As measured, TaS2 (phase not stated) has a density of 6.9 g/cm³. We ran DFT-PBEsol on tantalum disulfide (Pnnm, #58) and found that its theoretical density is 7.138 g cm⁻³, its average nearest-neighbor distance is 2.416 Å, its unit cell dimension a is 5.589 Å, its unit cell dimension b is 6.184 Å, its lattice constant c is 3.299 Å and its average Ta-site bond length (6 nearest neighbors) is 2.433 Å.
When MnAl2Te4 (manganese aluminum telluride) (Fmm2, #42) (under biaxial strain of -0.8% in the (001) plane) is calculated with DFT-PBEsol, the computed E_gap is 0.38 eV.